Calculated properties

- La3LuAg4O4 (I4mm): r²SCAN electronic density of states near the Fermi level (within about 0.4 eV) 0.218 states/eV per atom, highest Γ-point phonon frequency of the simulation cell 562.0 cm^-1
- Ni5AuSn6 (R-3), at 12 GPa: LDA electronic density of states near the Fermi level (within about 0.4 eV) 0.423 states/eV per atom
- TiCrRu2Ir4 (P4/mmm): r²SCAN electronic density of states near the Fermi level (within about 0.4 eV) 0.791 states/eV per atom, highest Γ-point phonon frequency of the simulation cell 258.9 cm^-1
- LaSc2Al3N6 (P3m1), in the unit cell of YSc2Al3N6: LAK electronic density of states near the Fermi level (within about 0.4 eV) 0.118 states/eV per atom